Computed values

Nb₂GaScO₈ [#3] by hybrid DFT (HSE06) => theoretical minimum direct band gap 4.79 eV
InGe₃P [#44] by Meep, on r²SCAN with the gap of HSE06 => WGP ER (λ = 365 nm) 32.9 dB, transmittance of the wire-grid polariser at a wavelength of 365 nm 62 %
TiGeO₄ [#18] by the Bethe-Salpeter equation (on r²SCAN's bands) => BSE binding energy of the lowest singlet exciton 0.476 eV, energy offset ΔE of the lowest optically bright exciton from the lowest singlet state 53 meV, E(first non-dark singlet) − E(S_1) 8 meV, total oscillator strength f_tot of the first bright exciton 0.17 per nm³, polarization-maximized oscillator strength of the lowest bright excitonic transition 0.5 per nm³, energy of the lowest singlet exciton relative to the lowest triplet 44.8 meV
ZrSn2O6 [Pbcn] by DFT (r2SCAN) => r2SCAN full-QHA average linear CTE at 300 K 3.3 ppm/K, percentage of the positive CTE contribution offset by negative-Grüneisen modes at 300 K (r2SCAN) 14 %
VO [Cmcm] by r²SCAN+U => bulk modulus 184 GPa
In₄CaTe₃(001) surface [#140] by DFT (r2SCAN) => specific surface energy 0.24 J m⁻²
hafnium oxysulfide [#62] by r²SCAN+rVV10 => atomic volume 14.3 Å³/atom
Cu₂SiF₈ [#12] by HSE06, on the structure from r²SCAN+U+rVV10 => electronic part of the relative permittivity (ε_el) 2.15